Simulation summary

PET-OMat-S (machine-learned potential) predicts that LiPtTi4 [P4/mmm] has a shear modulus (Hill average) of 29.39 GPa, a Young's modulus (Hill average) of 76.49 GPa, an elastic constant C11 of 101.2 GPa, an elastic constant C12 of 47.40 GPa, an elastic constant C13 of 56.78 GPa and an elastic constant C33 of 65.58 GPa.
r2SCAN meta-GGA predicts that As2GaIn2N [P3m1] has a density of states within about 0.2 eV of the Fermi level of 0.085 states/eV per atom.